Simulation summary

rhombohedral MoNbSi2 (space group R-3m, #166), with the lattice vectors of TaNbSi2 / revTPSS / near-Fermi-level density of states (DOS, window half-width ≈ 0.2 eV): 0.938 states/eV per atom / ⟨v_F⟩: 3.736 10⁵ m/s
tetragonal Ga3As2Bi (space group I-4m2, #119), with the lattice vectors of Ga3As2Sb / PET-OMAD-S+D3(BJ) (machine-learned potential) / bulk modulus: 70 GPa
GeSiO4 (space group Imm2), at 7.5 GPa / PET-MAD-S 1.6 (machine-learned potential) / average volume per atom: 15.5 Å^3/atom
HfZr2NbN4 (space group Cmmm), +2.25% biaxial strain in the (001) plane / GGA-PBEsol / longest Nb–neighbour distance in the first coordination sphere: 2.338 Å / out-of-plane strain ε_⊥ for the (001) orientation: -1.514 %
monoclinic ScAlSi2O7 (space group C2, #5) / GGA-PBE / average electron effective mass: 1.72 m0
rhombohedral sodium yttrium fluoride (NaYF4) (space group R-3m, #166) / GGA-PBEsol / calculated bandgap energy: 6.83 eV
rhombohedral Ag4LiF5 (space group R-3m, #166) / WC / average volume per atom: 12.8 Å^3/atom
tetragonal Eu2ZrTiO6 (space group P4/mmm, #123) / MACE-MPA-0 (machine-learned potential) / bulk modulus: 166 GPa
ZrTiO4 (space group P21/m) / GGA-PBEsol (remark: doubtful: the cell's symmetry or starting geometry may have kept it from a lower structure) / average electron effective mass: 1.25 m0
NbMoS3Se, 2D sheet / GGA-PBEsol (remark: doubtful) / E_vac − E_F: 5.95 eV
monoclinic Al2NP (space group Cm, #8) / GGA-PBEsol / minimum optical phonon frequency ω_min at the Γ point (imaginary modes negative): 107.7 cm^-1
trigonal ordered Sn0.25Si0.75 (space group P3m1, #156) / GFN1-xTB (tight binding) / stiffness matrix element C44: 23.56 GPa / polycrystalline Poisson's ratio ν (Hill average): 0.316 / Vickers hardness (empirical model): 4.676 GPa / longitudinal sound velocity v_l (polycrystalline): 5.743 km/s / transverse wave speed c_T in a polycrystalline solid: 2.977 km/s / Debye temperature Θ_D from the average sound velocity: 343.4 K